Computed values

(100) face of Cu$_2$O with 5.6 bridging OH groups per square nanometer, as a model of natively oxidized copper, against amorphous SiO$_2$ with 4.1 OH groups per square nanometer, initial uptake of trimethylaluminium with no inhibitor, precursor at 10 Pa; transition-state theory on HSE06-D3(BJ)//r2SCAN+rVV10 (no better than guessing on published processes) (remark: r2SCAN+rVV10 missed its lab check on sticking probabilities; first steps on ideal surfaces, not a film's selectivity; one patch of a glass that a learned potential made; the slab has a lower form; this approach missed its lab check on selectivity); orders of magnitude in uptake-rate ratio, oxidized Cu over SiO$_2$, at 150 °C: 0.0; orders of magnitude in uptake-rate ratio, oxidized Cu over SiO$_2$, at 250 °C: 0.0; orders of magnitude in uptake-rate ratio, oxidized Cu over SiO$_2$, at 350 °C: 0.0